Within rev-vdW-DF2, Bi substituting for Sn in MoSnSi (P3212) (1 in 9) is found to have a calculated E$_{LUMO}$ − E$_{HOMO}$ of 0.000 eV.
Within vdW-DF-C09, the neutral gallium vacancy (site 1 of 2) in Ga$_{4}$AlSb$_{5}$ (#8) (calculated in a cell of 30 atoms) is found to have a calculated E$_{LUMO}$ − E$_{HOMO}$ of 0.000 eV.
Within WC, Sn substituting for P in In4As3P (P-42m) (under +1.6% of biaxial strain in the (001) plane, 1 in 4) is found to have a calculated E$_{LUMO}$ − E$_{HOMO}$ of 0.000 eV.
Within DFT (PBEsol), an aluminum substitutional on silicon (site 4 of 5) in SnSi$_{5}$Ge$_{6}$ (#6) (on 1 of 10 sublattice sites) is found to have a calculated E$_{LUMO}$ − E$_{HOMO}$ of 0.000 eV.
Within HSE06@PBE, a neutral native fluorine interstitial in potassium tetrafluoroaurate (#140) (calculated in a cell of 24 atoms) is found to have a calculated E$_{LUMO}$ − E$_{HOMO}$ of 2.293 eV, a total spin moment per cell of 1 μ_B and a max. atomic spin moment m$_{s}$ of 0.370 μ_B.
A bismuth substitutional on selenium (next to 6 Ge) in a sheet of ScGe$_{2}$SbSe$_{5}$ (20% Bi-doped) was studied in DFT (PBEsol), where its calculated E$_{LUMO}$ − E$_{HOMO}$ equals 0.000 eV.
Within DFT (PBEsol), neutral antisite indium on the gallium sublattice in In$_{3}$GaN$_{4}$ (#156) (calculated in a cell of 32 atoms) is found to have a calculated E$_{LUMO}$ − E$_{HOMO}$ of 0.000 eV.
Neutral antisite germanium on the silicon sublattice in SnGe$_{4}$Si (#44) (calculated in a cell of 30 atoms) was studied in DFT (PBEsol), where its calculated E$_{LUMO}$ − E$_{HOMO}$ equals 0.025 eV.
A tin substitutional on indium (site 1 of 2) in rhombohedral indium monoselenide (on 1 of 14 sublattice sites) was studied in optB88-vdW, where its calculated E$_{LUMO}$ − E$_{HOMO}$ equals 0.000 eV.
Within DFT (PBEsol), Cd$_{2}$PI (#156) is found to have a calculated E$_{LUMO}$ − E$_{HOMO}$ of 0.049 eV and a calculated widest band gap in the vicinity of the Fermi level of 0.609 eV.
SnGeSSe3 (P3m1) was studied in revPBE+D3(BJ), where its calculated E$_{LUMO}$ − E$_{HOMO}$ equals 0.163 eV.
Within r2SCAN meta-GGA, a titanium substitutional on scandium in half-Heusler ScPdSb (#216) (on 1 of 8 sublattice sites) is found to have a calculated E$_{LUMO}$ − E$_{HOMO}$ of 0.000 eV.